Crystal & Symmetry & Case & Theory & Remark & Transverse Lorentz-force magnetoresistance Δρ/ρ (mean over three axes, B × MFP = 100 T nm) [%] & Transverse Lorentz-force magnetoresistance Δρ/ρ (mean over three axes, B × MFP = 1000 T nm) [%] & Longitudinal orbital MR (three-axis average, field × mean free path = 100 T nm) [%] & Longitudinal orbital MR (three-axis average, field × mean free path = 1000 T nm) [%] \\
\hline
MoRhP & Pnma & geometry optimized at the r²SCAN level, axis convention b < a < c & PBEsol + Boltzmann transport with a constant mean free path & not checked against measurements & 2.0 & 62 & 0.81 & 20 \\
HfWSi & Pnma & r2SCAN structure, axes b < a < c & LAK + Boltzmann transport with a constant mean free path & not checked against measurements & 3.2 & 82 & 1.4 & 29 \\
Au$_3$Cd$_5$ & I4/mcm & DFT-r2SCAN optimised crystal structure & HSE06 + Boltzmann transport with a constant mean free path & not checked against measurements & 3.8 & 65 & 2.8 & 41 \\
HfOsSi & Ima2 & relaxed using the r2SCAN functional, c the shortest axis and b the longest & LAK + Boltzmann transport with a constant mean free path & not checked against measurements & 1.8 & 39 & 0.42 & 9.3 \\
LuPd$_2$Ge & Pnma & r²SCAN geometry, cell setting with c < b < a & LAK + Boltzmann transport with a constant mean free path & not checked against measurements & 2.6 & 67 & 1.3 & 23 \\
pyrite-type AuSb$_2$ & - & DFT-r2SCAN optimised crystal structure & LAK + Boltzmann transport with a constant mean free path & not checked against measurements & 1.7 & 40 & 0.97 & 22 \\
niccolite (NiAs) & - & DFT-r2SCAN optimised crystal structure & r2SCAN + Boltzmann transport with a constant mean free path & not checked against measurements; the lattice has imaginary phonons at 295 K in one or more functionals & 0.81 & 25 & 0.49 & 10 \\
LaPt$_2$Ge$_2$ & P4/nmm & DFT-r2SCAN optimised crystal structure & LAK + Boltzmann transport with a constant mean free path & not checked against measurements & 2.0 & 54 & 0.65 & 13 \\
Ni3Ti-type HfPt$_3$ & - & DFT-r2SCAN optimised crystal structure & r2SCAN + Boltzmann transport with a constant mean free path & not checked against measurements & 1.5 & 70 & 0.27 & 5.3 \\
NiPdTe & Pnma & r2SCAN-optimized geometry with lattice parameters b < c < a & LAK + Boltzmann transport with a constant mean free path & not checked against measurements & 2.5 & 49 & 1.9 & 32 \\
Heusler MgNi$_2$In & - & DFT-r2SCAN optimised crystal structure & HSE06 + Boltzmann transport with a constant mean free path & not checked against measurements & 1.2 & 24 & 0.15 & 4.4 \\
Hf$_5$NiSb$_3$ & P6$_3$/mcm & DFT-r2SCAN optimised crystal structure & HSE06 + Boltzmann transport with a constant mean free path & not checked against measurements & 3.9 & 100 & 1.8 & 24 \\
MoNiP$_2$ & P6$_3$/mmc & DFT-r2SCAN optimised crystal structure & LAK + Boltzmann transport with a constant mean free path & not checked against measurements & 1.4 & 60 & 0.63 & 12 \\
Zr$_5$Pd$_9$P$_7$ & Amm2 & r2SCAN-relaxed structure, a < c < b & PBEsol + Boltzmann transport with a constant mean free path & not checked against measurements & 3.3 & 73 & 1.6 & 27 \\
D0c Pt$_3$Al & - & DFT-r2SCAN optimised crystal structure & r2SCAN + SOC + Boltzmann transport with a constant mean free path & not checked against measurements; the lattice has imaginary phonons at 295 K in one or more functionals & 0.80 & 28 & 0.48 & 16 \\
Y$_3$PbC & Pm$\bar{3}$m & DFT-r2SCAN optimised crystal structure & HSE06 + Boltzmann transport with a constant mean free path & not checked against measurements & 0.47 & 18 & 0.077 & 1.5 \\
TiRhSi & Pnma & geometry optimized at the r²SCAN level, axis convention b < a < c & PBEsol + Boltzmann transport with a constant mean free path & not checked against measurements & 1.3 & 36 & 0.78 & 17 \\
ZrCuGe & Pnma & geometry optimized at the r²SCAN level, axis convention b < a < c & r2SCAN + Boltzmann transport with a constant mean free path & not checked against measurements & 1.7 & 45 & 1.0 & 27 \\
NbGe2 & P6222 & r2SCAN structure & HSE06 + Boltzmann transport with a constant mean free path & not checked against measurements & 1.2 & 40 & 0.64 & 18 \\
MnP-type PdSi & Pnma & r2SCAN structure, axes b < a < c & r2SCAN + SOC + Boltzmann transport with a constant mean free path & not checked against measurements & 1.6 & 36 & 0.46 & 9.7 \\
Ca$_2$MgPd$_2$ & Immm & r2SCAN-relaxed structure, a < b < c & PBEsol + Boltzmann transport with a constant mean free path & not checked against measurements & 1.4 & 33 & 0.76 & 16 \\
Ta$_3$Al$_2$C & P4$_1$32 & DFT-r2SCAN optimised crystal structure & HSE06 + Boltzmann transport with a constant mean free path & not checked against measurements & 4.4 & 160 & 1.7 & 23 \\
LuZn$_3$ & Pnma & geometry optimized at the r²SCAN level, axis convention b < a < c & LAK + Boltzmann transport with a constant mean free path & not checked against measurements & 2.9 & 56 & 0.89 & 15 \\
SrAl2 & Imma & r2SCAN structure, axes a < c < b & r2SCAN + SOC + Boltzmann transport with a constant mean free path & not checked against measurements & 2.5 & 110 & 0.58 & 12 \\
Sc$_5$Pt$_9$Si$_7$ & P$\bar{6}$ & DFT-r2SCAN optimised crystal structure & LAK + Boltzmann transport with a constant mean free path & not checked against measurements & 1.2 & 52 & 0.63 & 24 \\
1T-TiTe2 & P-3m1 & r2SCAN structure & PBEsol + Boltzmann transport with a constant mean free path & not checked against measurements; without dispersion, so weakly bound layers or chains may lie too far apart; the lattice has imaginary phonons at 295 K in one or more functionals & 2.3 & 69 & 0.65 & 11 \\
Ag & - & DFT-r2SCAN optimised crystal structure & r2SCAN + Boltzmann transport with a constant mean free path & not checked against measurements & 0.042 & 2.1 & 0.082 & 4.2 \\
HfP2 & Pnma & r2SCAN structure, axes b < a < c & HSE06 + Boltzmann transport with a constant mean free path & not checked against measurements & 3.1 & 87 & 1.7 & 25 \\
PdTeI & P4$_2$/mmc & DFT-r2SCAN optimised crystal structure & r2SCAN + Boltzmann transport with a constant mean free path & not checked against measurements; without dispersion, so weakly bound layers or chains may lie too far apart & 1.1 & 40 & 0.72 & 15 \\
B2 YRh & Pm$\bar{3}$m & DFT-r2SCAN optimised crystal structure & PBEsol + Boltzmann transport with a constant mean free path & not checked against measurements & 4.1 & 68 & 0.34 & 4.3 \\
HfNi$_2$Si$_2$ & I4/mmm & DFT-r2SCAN optimised crystal structure & LAK + Boltzmann transport with a constant mean free path & not checked against measurements & 0.78 & 25 & 0.38 & 16 \\
Ba$_2$Cu$_3$P$_4$ & Ibam & relaxed using the r2SCAN functional, c the shortest axis and b the longest & LAK + Boltzmann transport with a constant mean free path & not checked against measurements & 1.0 & 24 & 0.23 & 7.0 \\